DFT results

the (0 0 1) WPt₁₀Au₄ surface [C2/m] (slab: large) was studied in DFT (r2SCAN), where its hydrogen adsorption energy calculated with the r²SCAN functional equals -0.51 eV, its energy of adsorption of OOH (r²SCAN meta-GGA) equals 3.90 eV and its difference in adsorption energy (H minus OOH) at the r2SCAN level equals -4.42 eV.

the (1 0 1) LiZnSiPN₄ surface [I4̄] was studied in DFT (r2SCAN), where its E_surf equals 2.07 J/m².

Within DFT (r2SCAN), RhZr4Te8 [P-3m1] is found to have a ΔEf of -0.96 eV atom⁻¹.

the (1 0 0) WMoS₄ surface [Pc] was studied in r2SCAN+rVV10, where its semi-local DFT electron affinity (EA) equals 4.32 eV and its ionization energy (IE) calculated with a semilocal XC functional equals 5.35 eV.